Calculated properties

Formula	Symmetry	Case	Functional	Remark	Result	expt.
rhombohedral LaFeO3	R-3c	-1.2% biaxial strain in the (0001) plane	DFT-PBEsol	-	net magnetic moment μ 0.6 μB/atom	unstrained LaFeO3 (orthorhombic perovskite, Pnma): saturation moment per atom = 0.0088 μB (single crystal, in a saturating field, weak ferromagnetic moment of canted antiferromagnet)
Zn6TiO8	#225	-	optPBE-vdW	-	E_f -1.8 eV/atom	-
BaZnGe3	#107	-	DFT (r2SCAN)	-	E_f -0.3 eV/atom	-
In2AlGaS4	#8	(010)-plane biaxial strain: -0.5%	DFT (r2SCAN)	without LO-TO splitting	ω_max(Γ) 470 cm-1	-